Simulation summary

| formula | case | functional | remark | result |
|---|---|---|---|---|
| reaction Co(tmeda)Cl2* + O* → Co(CH3N(CH3)CH2CHN(CH3)CH3)Cl2* + OH* on Co(0001) | tmeda: tetramethylethylenediamine | harmonic transition-state theory on optB88-vdW//rev-vdW-DF2 | the same calculation in rev-vdW-DF2 missed its lab check on barriers; the barrier may be far too high, as the path may not begin at the reactant's lowest pose; further bonds break past the saddle | log10 of the backward rate constant in s⁻¹ (300 °C, per site at unit coverages) 2.4 |
| second saddle point on the aqueous HF$_{2}$⁻/NH$_{4}$⁺ cleavage path of the Zr-O bond of Zr(OH)$_{3}$-OZr(OH)$_{3}$ (cluster model of ZrO$_{2}$), HF$_{2}$⁻ attacking | 3 further explicit waters, etchant at 1 mol/L, its parts already together, a path on which the metal first binds the new group; at this point: Zr-F forms and Zr-O breaks | ωB97M-V/SMD//B3LYP-D4 | - | Zr-O Wiberg bond order (bond to the leaving group) 0.99; intrinsic atomic orbital charge on the central Zr 1.72 e; intrinsic atomic orbital charge on the leaving O -0.82 e; Zr-F Wiberg bond order (forming bond) 0.11 |